Computed values

formula	case	method	remark	reaction energy per molecule (from the uncoated surface and the gas, negative if favourable) [eV]	work function of the uncoated surface [eV]
clean gold (111) surface	ordered monolayer of the phosphonic acid C10H6F17O3P (R-PO(OH)2 → RPO3* + H2, R = 1H,1H,2H,2H-perfluorodecyl), 2.29 molecules/nm², 1 per cell	BEEF-vdW on rev-vdW-DF2 geometries	not checked against measurements; without the herringbone reconstruction	0.85	5.38